Compound; Symmetry; Case; Method; Result
W3ZrSi5; Cm; -; r2SCAN; "density ρ 9.650 g/cm3; average nearest-neighbor distance 2.566 Å; unit-cell parameter a 9.005 Å; b lattice parameter 3.313 Å; lattice parameter c 9.384 Å; angle β between the conventional lattice vectors a and c 105.7 degrees"
HfSSe; -; 2D sheet; LDA; calculated lowest direct band-gap energy E_dir 0.672 eV